We ran PBEsol on Ir7Al (I4/mmm) (remark: without LO-TO splitting) and found that its highest-frequency Γ mode without LO–TO splitting is 281 cm⁻¹. We ran PET-OMat-S (machine-learned potential) on Ca2CuGa3Al4 (P-4m2) (remark: without LO-TO splitting) and found that its highest-frequency Γ mode without LO–TO splitting is 323 cm⁻¹. We ran SevenNet-0 (machine-learned potential) on HfZrV2C2N2 (C2/m) (remark: without LO-TO splitting) and found that its highest-frequency Γ mode without LO–TO splitting is 603 cm⁻¹. When Co₂Ag₂CuIr (#12) is calculated with PBEsol (remark: without LO-TO splitting), the highest-frequency Γ mode without LO–TO splitting is 261 cm⁻¹. When K2ZrTaS6 (Fm-3m) is calculated with HSE06 (remark: without LO-TO splitting), the highest-frequency Γ mode without LO–TO splitting is 474 cm⁻¹. When GaSBr (#38) is calculated with SevenNet-0+D3(BJ) (machine-learned potential) (remark: doubtful: it relaxed to a cell whose proportions differ from the given one's by over 8%; without LO-TO splitting), the highest-frequency Γ mode without LO–TO splitting is 370 cm⁻¹. When AlAu7 (P2/m) is calculated with EAM (force field) (remark: without LO-TO splitting), the highest-frequency Γ mode without LO–TO splitting is 212 cm⁻¹. When ZrIrCo₄ (#216) is calculated with r2SCAN (remark: without LO-TO splitting), the highest-frequency Γ mode without LO–TO splitting is 291 cm⁻¹. We ran MACE-MPA-0 (machine-learned potential) on GaAl₂P₃ (#156) ([0001] axis strained by +1.6%, remaining dimensions unchanged) (remark: without LO-TO splitting) and found that its highest-frequency Γ mode without LO–TO splitting is 425 cm⁻¹. When Ag₃Zn₈ (#12) is calculated with PBEsol (remark: without LO-TO splitting), the highest-frequency Γ mode without LO–TO splitting is 183 cm⁻¹. We ran r2SCAN on MnFe₃PdPt₅ (#25) (remark: not the ground state; without LO-TO splitting) and found that its highest-frequency Γ mode without LO–TO splitting is 242 cm⁻¹. When Li₂SnSTe₂ (#156) is calculated with r2SCAN (remark: without LO-TO splitting), the highest-frequency Γ mode without LO–TO splitting is 277 cm⁻¹. When FeCo2PtNi4 (Pmmm) is calculated with PBEsol (remark: without LO-TO splitting), the highest-frequency Γ mode without LO–TO splitting is 278 cm⁻¹. We ran PET-OMat-S (machine-learned potential) on Hf2Mn3Ru (R-3m) (remark: without LO-TO splitting) and found that its highest-frequency Γ mode without LO–TO splitting is 317 cm⁻¹. When Ti₂Nb₄Ni₉ (#12) is calculated with PBEsol (remark: without LO-TO splitting), the highest-frequency Γ mode without LO–TO splitting is 279 cm⁻¹. When Ag6CdIn (P4/mmm) is calculated with HSE06 (remark: doubtful: the cells may differ in a second way, such as a distortion that only some of them made, so their differences needn't come from the stated change; without LO-TO splitting), the highest-frequency Γ mode without LO–TO splitting is 146 cm⁻¹. When Cu₅Ir (#65) is calculated with PET-OMat-S (machine-learned potential) (remark: without LO-TO splitting), the highest-frequency Γ mode without LO–TO splitting is 238 cm⁻¹. We ran PET-MAD-S 1.6+D3(BJ) (machine-learned potential) on In2TeSe (P63mc) (remark: without LO-TO splitting) and found that its highest-frequency Γ mode without LO–TO splitting is 218 cm⁻¹. We ran MACE-MPA-0 (machine-learned potential) on Cs2RuI6 (Fm-3m) (remark: without LO-TO splitting) and found that its highest-frequency Γ mode without LO–TO splitting is 139 cm⁻¹. When AuBiS2 (R-3m) is calculated with SevenNet-0 (machine-learned potential) (remark: without LO-TO splitting), the highest-frequency Γ mode without LO–TO splitting is 222 cm⁻¹. When La₂YCu₃O₆ (#12) is calculated with MACE-MPA-0 (machine-learned potential) (remark: without LO-TO splitting), the highest-frequency Γ mode without LO–TO splitting is 634 cm⁻¹. We ran PBEsol on Ca₂LuNi₇P₃ (#119) (remark: without LO-TO splitting) and found that its highest-frequency Γ mode without LO–TO splitting is 420 cm⁻¹. We ran HSE06 on MoCoGaC (P-6m2) (remark: without LO-TO splitting) and found that its highest-frequency Γ mode without LO–TO splitting is 615 cm⁻¹. When C₁₅H₇Cl₂N₄O₂ (#14) (under 2 GPa) is calculated with rVV10 (remark: without LO-TO splitting), the highest-frequency Γ mode without LO–TO splitting is 3205 cm⁻¹.